| compound | case | theory | La-O(ligand) coordination bond length [angstrom] | shortest bond length from La to the ligand's OH [Å] | longest bond length from La to the ligand's OH [Å] | minimum La–O(H2O) bond distance [angstrom] | longest La–OH2 bond length [angstrom] |
|---|---|---|---|---|---|---|---|
| neutral complex [La(HO2)3(H2O)3] in water | roughly tricapped trigonal prismatic, singlet, ligand bound by 3 O and 3 OH, protonated at coordinated O ×3; ligand, in any protonation state: peroxide | B3LYP-D4/C-PCM with no outer waters | 2.452 | 2.655 | 2.662 | 2.702 | 2.708 |